DFT results

crystal; system; method; remark; result
YB12 on top of InGaP2(110); -; r2SCAN with HSE06 band edges; this method failed its lab check; "n-type barrier height 0.61 eV; p-type barrier height 1.13 eV"
Os(0001) on ZrO2(111) (baddeleyite structure); -; r2SCAN+rVV10 with HSE06 band edges; -; n-type barrier height 1.76 eV
V(110) in contact with baddeleyite-type ZrO2(111); -; r2SCAN+rVV10 with HSE06 band edges; -; n-type barrier height 0.95 eV
RuO2 on top of H-terminated diamond(110); -; r2SCAN with HSE06 band edges; this method failed its lab check; "n-type barrier height 5.02 eV; p-type barrier height 0.27 eV"
NbRh3 on top of 3C-SiC(001); -; r2SCAN with HSE06 band edges; this method failed its lab check; "n-type barrier height 0.73 eV; p-type barrier height 1.49 eV"
Ni3Ge on top of diamond(001); -; r2SCAN with HSE06 band edges; this method failed its lab check; "n-type barrier height 4.50 eV; p-type barrier height 0.79 eV"
NiSi2(111)/Si(111) interface (type B) with Y substituted for Ni; incorporated dose: 1.95x10^14 at/cm2; hybrid DFT (HSE06); "another sort of site lies lower; a lone dopant may differ; an idealized interface; the same calculation in r2SCAN failed its lab check"; "electron Schottky barrier height 0.06 eV; barrier height for hole injection from the contact 1.09 eV"
NiAl(110) in contact with LiYF4(101); -; r2SCAN+rVV10 with HSE06 band edges; -; n-type barrier height 3.87 eV
Ti5Ge3 on top of AlGaSb2(001); -; r2SCAN with HSE06 band edges; "this method failed a lab check: a barrier's change between two contacts on one III–V crystal; this method failed a lab check: a barrier's change between two nitrides or other such compounds on Si or Ge"; "n-type barrier height 0.44 eV; p-type barrier height 0.41 eV"
a-Si0.6Ta0.4O1.6N0.4 on single-layer MoTe2; -; r2SCAN with hybrid band edges; "a learned potential made the glass; this method failed its lab check"; "electron injection barrier 0.957 eV; hole injection barrier 3.138 eV"
Ru(0001) in contact with TiO2-terminated SrTiO3(001); -; r2SCAN+rVV10 with HSE06 band edges; -; n-type barrier height 0.35 eV
ZrRh3 on top of 6H-SiC(0001); -; r2SCAN with HSE06 band edges; this method failed its lab check; "n-type barrier height 1.13 eV; p-type barrier height 1.78 eV"
CoSi2(110)/single-layer h-BN; -; r2SCAN+rVV10 with HSE06 band edges; -; "n-type barrier height 3.487 eV; p-type barrier height 2.134 eV"
Al(001) in contact with LaInO3(001); -; r2SCAN+rVV10 with HSE06 band edges; -; n-type barrier height 0.83 eV
a-Si0.9B0.1O1.95 on SiGe; -; r2SCAN with hybrid band edges; "a learned potential made the glass; this method failed its lab check"; "electron injection barrier 3.906 eV; hole injection barrier 5.233 eV"
Mg(0001)/single-layer phosphorene; -; r2SCAN+rVV10 with HSE06 band edges; this method failed a lab check: a barrier's change between two contacts, against spectra; "n-type barrier height 0.316 eV; p-type barrier height 1.202 eV"
TaMoN on top of AlSb(001); -; r2SCAN with HSE06 band edges; this method failed its lab check; "n-type barrier height 1.11 eV; p-type barrier height 0.46 eV"
amorphous Al0.6Hf0.4O1.7 on GaN; -; r2SCAN with hybrid band edges; "a learned potential made the glass; this method failed a lab check: barrier for electrons"; electron injection barrier 2.363 eV
ScSi on Si(110), with segregated Er; -; r2SCAN with HSE06 band edges; "this method failed its lab check; 4f levels left out"; "n-type barrier height 0.46 eV; p-type barrier height 0.66 eV"
tetragonal Sn(100)/hexagonal AlN(10-10) interface; -; r2SCAN+rVV10 with HSE06 band edges; this method failed a lab check: a barrier's change between two metals on one substrate; "n-type barrier height 2.47 eV; p-type barrier height 3.17 eV"
rutile-type IrO2(100)/rhombohedral CsICl2(10-11) interface; -; r2SCAN+rVV10 with HSE06 band edges; this method failed a lab check: a barrier's change between two metals on one substrate; "n-type barrier height 1.66 eV; p-type barrier height 1.55 eV"
WIr on top of ZnO(10-10); -; r2SCAN with HSE06 band edges; this method failed its lab check; "n-type barrier height 0.04 eV; p-type barrier height 2.46 eV"
Pnma NiSi(001) on Pca21 ZrO2(100); -; r2SCAN+rVV10 with HSE06 band edges; this method failed a lab check: a barrier's change between two metals on one substrate; "n-type barrier height 1.15 eV; p-type barrier height 4.35 eV"
Ni5Ga3 on O-terminated diamond(111); -; r2SCAN with HSE06 band edges; this method failed its lab check; "n-type barrier height 4.12 eV; p-type barrier height 1.18 eV"
TiGe2 on top of H-terminated diamond(001); -; r2SCAN with HSE06 band edges; this method failed its lab check; "n-type barrier height 4.93 eV; p-type barrier height 0.36 eV"
a-Ga0.8Hf0.2O1.6 on GaN; -; r2SCAN with hybrid band edges; "a learned potential made the glass; this method failed a lab check: barrier for electrons"; electron injection barrier 0.799 eV
Os on top of AlN(10-10); -; r2SCAN with HSE06 band edges; this method failed its lab check; "n-type barrier height 2.98 eV; p-type barrier height 2.62 eV"
HfAl3 on top of GaN(0001); -; r2SCAN with HSE06 band edges; this method failed its lab check; "n-type barrier height 0.32 eV; p-type barrier height 2.83 eV"
P63/mmc Nd(0001) on Fm-3m CaO(100); -; r2SCAN+rVV10 with HSE06 band edges; "this method failed a lab check: a barrier's change between two metals on one substrate; 4f levels left out"; "n-type barrier height 1.05 eV; p-type barrier height 4.26 eV"
antifluorite Ir2P(110)/orthorhombic Tl2BeF4(001) interface; -; r2SCAN+rVV10 with HSE06 band edges; this method failed a lab check: a barrier's change between two metals on one substrate; "n-type barrier height 2.18 eV; p-type barrier height 2.89 eV"
P21/m Ta2Se3(10-1) on Pnma SrCaSi(100); -; r2SCAN+rVV10 with HSE06 band edges; this method failed a lab check: a barrier's change between two metals on one substrate; "n-type barrier height 0.73 eV; p-type barrier height 0.11 eV"
NiAl(110) in contact with YF3(010); -; r2SCAN+rVV10 with HSE06 band edges; -; n-type barrier height 3.37 eV